Computed values

Task: estimate the r2SCAN+rVV10 result for Bi(0001) on Ta2O5(111) (B-type pentoxide structure) (remark: this method failed a lab check: a work of adhesion's change between two substrates).
Answer: work of separation 0.330 J/m2 and work of adhesion (capped at twice the metal surface energy) 0.333 J/m2

Task: estimate the r2SCAN+rVV10 result for a film of tetragonal titanium trialuminide (001) on cubic scandium arsenide (100), fit 2.
Answer: work of separation 2.13 J/m2, smallest cross-interface atomic separation 2.51 angstrom and Φ(TiAl3) − Φ(ScAs) -0.0293 eV

Task: estimate the r2SCAN+rVV10 result for P-4m2 InGaSb2(100) [zincblende (110)] on Pnma La2TiO5(001).
Answer: work of separation 0.748 J/m2, smallest cross-interface atomic separation 1.88 angstrom and potential step due to the interface dipole 1.49 eV

Task: estimate the r2SCAN+rVV10 result for Fm-3m TaN(100) on Fm-3m NaI(100) (remark: this method failed a lab check: work of separation).
Answer: work of separation 0.492 J/m2

Q: What does r2SCAN+rVV10 give for a film of cubic indium arsenide (110) on rock-salt magnesium oxide (100), fit 2?
A: The work of separation is 0.287 J/m2, the smallest cross-interface atomic separation is 3.15 angstrom and the potential step due to the interface dipole is 0.217 eV.

Q: What does r2SCAN+rVV10 give for a film of hcp erbium(10-10) on hexagonal SrCuAs(11-20), fit 3 (remark: this method failed a lab check: work of separation)?
A: The work of separation is 1.78 J/m2.

Task: estimate the r2SCAN+rVV10 result for a film of fcc palladium(111) on tetragonal zinc fluoride (101) (remark: this method failed a lab check: work of separation).
Answer: work of separation 0.847 J/m2

Task: estimate the r2SCAN+rVV10 result for a film of monoclinic Ta2Se3(10-1) on tetragonal silver hexafluorotantalate (001) (remark: this method failed a lab check: work of separation).
Answer: work of separation 0.505 J/m2

Q: What does r2SCAN+rVV10 give for Pca21 CoAsS(100) on Fd-3m Si(100), fit 2?
A: The work of separation is 2.02 J/m2, the smallest cross-interface atomic separation is 2.30 angstrom and the potential step due to the interface dipole is 0.176 eV.

Task: estimate the r2SCAN+rVV10 result for a film of tetragonal Sm2O2Te(101) on trigonal lanthanum oxide (01-11).
Answer: work of separation 1.29 J/m2, smallest cross-interface atomic separation 2.33 angstrom and potential step due to the interface dipole 0.00719 eV

Task: estimate the r2SCAN+rVV10 result for a film of cubic cadmium selenide (110) on orthorhombic gadolinium aluminate (001).
Answer: work of separation 0.657 J/m2, smallest cross-interface atomic separation 2.20 angstrom and potential step due to the interface dipole 0.489 eV

Q: What does r2SCAN+rVV10 give for a film of trigonal selenium(10-10) on orthorhombic InGaN2(010) [wurtzite (10-10)]?
A: The work of separation is 1.09 J/m2, the smallest cross-interface atomic separation is 1.88 angstrom and the potential step due to the interface dipole is 0.675 eV.

Task: estimate the r2SCAN+rVV10 result for P63/mmc Hf(0001) on R-3m KLaS2(0001) (remark: this method failed a lab check: work of separation).
Answer: work of separation 0.237 J/m2

Q: What does r2SCAN+rVV10 give for a film of rhombohedral Ge4As2Te7(0001) on tetragonal hafnium oxide (101)?
A: The work of separation is 0.348 J/m2, the smallest cross-interface atomic separation is 2.91 angstrom and the potential step due to the interface dipole is -0.249 eV.

Task: estimate the r2SCAN+rVV10 result for P-4m2 AlInP2(100) [zincblende (110)] on Fm-3m NaCl(100), fit 2.
Answer: work of separation 0.389 J/m2, smallest cross-interface atomic separation 2.33 angstrom and potential step due to the interface dipole 1.46 eV

Q: What does r2SCAN+rVV10 give for a film of CsCl-type TmTl(100) on orthorhombic indium monosulfide (100), fit 2 (remark: this method failed a lab check: work of separation)?
A: The work of separation is 2.89 J/m2.

Q: What does r2SCAN+rVV10 give for a film of cubic lanthanum aluminate (110) on cubic zinc sulfide (110)?
A: The work of separation is 1.38 J/m2, the smallest cross-interface atomic separation is 1.99 angstrom and the potential step due to the interface dipole is -1.49 eV.

Task: estimate the r2SCAN+rVV10 result for Pm-3m FeNi3(110) on Pm-3m RbMnF3(110) (remark: this method failed a lab check: work of separation).
Answer: work of separation 0.944 J/m2

Task: estimate the r2SCAN+rVV10 result for a film of γ′-Cu3Al(100) on hexagonal chromium aluminum carbide (0001).
Answer: work of separation 4.28 J/m2, smallest cross-interface atomic separation 2.39 angstrom and Φ(Cu3Al) − Φ(Cr2AlC) 0.230 eV

Task: estimate the r2SCAN+rVV10 result for a film of fcc lead(111) on cubic germanium telluride (100) (remark: this method failed a lab check: work of separation).
Answer: work of separation 0.661 J/m2

Task: estimate the r2SCAN+rVV10 result for a film of tetragonal MnIr(101) on orthorhombic Cu3Sn(100).
Answer: work of separation 3.62 J/m2, smallest cross-interface atomic separation 2.64 angstrom and Φ(MnIr) − Φ(Cu3Sn) 0.134 eV

Q: What does r2SCAN+rVV10 give for a film of cubic niobium carbide (100) on monoclinic niobium diantimonide (20-1)?
A: The work of separation is 1.16 J/m2, the smallest cross-interface atomic separation is 2.05 angstrom and the Φ(NbC) − Φ(NbSb2) is -1.04 eV.

Task: estimate the r2SCAN+rVV10 result for molybdenum(110)/TiO2-terminated barium titanate (001) (remark: this method failed a lab check: a work of adhesion's change between two substrates).
Answer: work of separation 2.36 J/m2, work of adhesion (capped at twice the metal surface energy) 2.36 J/m2 and wetting angle 108 °

Task: estimate the r2SCAN+rVV10 result for P-6m2 TaN(10-10) on P4/mmm TiAlN2(001) [rock salt (100)].
Answer: work of separation 4.27 J/m2, smallest cross-interface atomic separation 1.88 angstrom and Φ(TaN) − Φ(TiAlN2) 2.86 eV

Task: estimate the r2SCAN+rVV10 result for a film of cubic cesium hexachloroplumbate(IV) (100) on monoclinic bismuth vanadate (010).
Answer: work of separation 0.230 J/m2, smallest cross-interface atomic separation 3.04 angstrom and potential step due to the interface dipole -0.940 eV

Q: What does r2SCAN+rVV10 give for a film of MAX-phase V2GaC(0001) on CsCl-type TmTl(111)?
A: The work of separation is 2.80 J/m2, the smallest cross-interface atomic separation is 2.84 angstrom and the Φ(V2GaC) − Φ(TmTl) is 0.564 eV.

Q: What does r2SCAN+rVV10 give for a film of monoclinic xenon tetrafluoride (10-2) on tetragonal copper indium sulfide (110)?
A: The work of separation is 2.41 J/m2, the smallest cross-interface atomic separation is 1.88 angstrom and the potential step due to the interface dipole is 1.93 eV.

Task: estimate the r2SCAN+rVV10 result for a film of fcc silver(110) on cubic Sc4C3(110) (remark: this method failed a lab check: work of separation).
Answer: work of separation 2.18 J/m2

Task: estimate the r2SCAN+rVV10 result for a film of cubic zirconium dodecaboride (100) on rhombohedral HgIn(01-12).
Answer: work of separation 1.72 J/m2, smallest cross-interface atomic separation 2.32 angstrom and Φ(ZrB12) − Φ(HgIn) 0.779 eV

Q: What does r2SCAN+rVV10 give for Os(0001) on ZrO2-ended BaZrO3(001) (cubic perovskite structure) (remark: this method failed a lab check: a work of adhesion's change between two substrates)?
A: The work of separation is 1.27 J/m2, the work of adhesion (capped at twice the metal surface energy) is 1.27 J/m2 and the wetting angle is 131 °.

Q: What does r2SCAN+rVV10 give for a film of cubic zinc sulfide (110) on orthorhombic tantalum(V) nitride (001), fit 3?
A: The work of separation is 0.770 J/m2, the smallest cross-interface atomic separation is 1.98 angstrom and the potential step due to the interface dipole is 0.675 eV.

Task: estimate the r2SCAN+rVV10 result for a film of orthorhombic indium monosulfide (101) on 6H silicon carbide (0001)B.
Answer: work of separation 2.20 J/m2, smallest cross-interface atomic separation 1.85 angstrom and potential step due to the interface dipole -0.920 eV